Crystal & Space group & Case & Functional & Remark & Result & experiment \\
\hline
Sr$_{2}$TiZrO$_{6}$ & P4/mmm, #123 & - & DFT (r2SCAN) & doubtful & hole eff. mass (directional harmonic avg.) 1.318 m_e & - \\
tin(IV) sulfide (SnS$_{2}$) & - & ultrathin sheet, +3% biaxial strain in its plane & PBEsol+D3(BJ) & - & hole eff. mass (directional harmonic avg.) 0.489 m_e; energy difference ΔE with respect to the unstrained lattice 18.53 meV per atom; average in-plane stress (tensile positive) 2.407 N/m & - \\
CuSbOSe & R3m, #160 & - & DFT (PBEsol) & - & hole eff. mass (directional harmonic avg.) 0.435 m_e & - \\
SnSi$_{4}$C$_{5}$ & R3m, #160 & +3% uniaxial strain along [11-20] & DFT-LDA & - & hole eff. mass (directional harmonic avg.) 0.608 m_e; energy difference ΔE with respect to the unstrained lattice 12.40 meV per atom; σ (uniaxial, tension positive) 11.72 GPa & - \\
orthorhombic tin(II) fluoride & - & - & DFT (r2SCAN) & - & hole eff. mass (directional harmonic avg.) 1.530 m_e & - \\
titania (TiO$_{2}$) & P4$_{2}$/nmc, #137 & - & DFT (PBEsol) & doubtful & hole eff. mass (directional harmonic avg.) 1.108 m_e & TiO2 (anatase, I41/amd): hole mass = 0.8 m_e \\
WMo$_{3}$S$_{7}$Se & P3m1, #156 & -1% biaxial strain in the (0001) plane & PBE+D3(BJ) & - & hole eff. mass (directional harmonic avg.) 1.049 m_e; energy difference ΔE with respect to the unstrained lattice 3.136 meV per atom; half-trace of the in-plane stress tensor (compression negative) -2.897 GPa & - \\
hafnium disulphide (HfS$_{2}$) & Fd$\bar{3}$m, #227 & -1% biaxial strain in the (111) plane & DFT (PBE) & - & hole eff. mass (directional harmonic avg.) 0.456 m_e; energy difference ΔE with respect to the unstrained lattice 1.709 meV per atom; half-trace of the in-plane stress tensor (compression negative) -1.094 GPa & - \\
Li3PS2Se2 & Fmm2 & -4.5% uniaxial strain along [001], other dimensions held & DFT (PBE) & - & hole eff. mass (directional harmonic avg.) 0.915 m_e; energy difference ΔE with respect to the unstrained lattice 2.821 meV per atom; σ (uniaxial, tension positive) -0.936 GPa & - \\
Al$_{2}$SeS & P$\bar{6}$m2, #187 & - & PBE+D3(BJ) & - & hole eff. mass (directional harmonic avg.) 0.510 m_e; polycrystalline shear modulus in the Voigt-Reuss-Hill approximation 20.15 GPa; Young's modulus E in the Hill approximation 50.45 GPa; C$_{11}$ 103.4 GPa; C$_{12}$ 28.43 GPa & - \\
NbAlMg₂S₆ & R3 & - & DFT (PBEsol) & doubtful & hole eff. mass (directional harmonic avg.) 0.534 m_e & - \\
spinel Y2CdS4 & Fd-3m & -1.5% biaxial strain in the (001) plane & GLLB-SC & - & hole eff. mass (directional harmonic avg.) 0.675 m_e & - \\
Al$_{4}$AsSb$_{3}$ & R3m, #160 & - & PBE+SOC & doubtful: the gap is so narrow that the bands may be inverted & hole eff. mass (directional harmonic avg.) 0.158 m_e & - \\
TaNbO5 & P2/m & +2.25% shear strain between [001] and [010] & DFT (PBEsol) & - & hole eff. mass (directional harmonic avg.) 1.736 m_e; energy difference ΔE with respect to the unstrained lattice -0.085 meV per atom; tangential stress 0.885 GPa & - \\
lanarkite-type dilead molybdate & - & -2% uniaxial strain along [010] & DFT (PBE) & - & hole eff. mass (directional harmonic avg.) 2.192 m_e; energy difference ΔE with respect to the unstrained lattice 1.293 meV per atom; σ (uniaxial, tension positive) -1.039 GPa & - \\
HfZrSi$_{2}$O$_{8}$ & Cmm2, #35 & - & DFT (r2SCAN) & - & hole eff. mass (directional harmonic avg.) 2.304 m_e & - \\